Simulation summary

According to r²SCAN on HSE06 geometries, the O vacancy (VO) in alpha-quartz germanium oxide (P3_121) (charge +1, spin 1/2, about C1 symmetry, nucleus: Ge with 3 O at 1.76 to 1.77 Å, with the most spin) (remark: this charge is never the stable one) has an e²qQ/h of ⁷³Ge of -8.44 MHz and a Voronoi atomic spin population ρ of 0.597 electrons.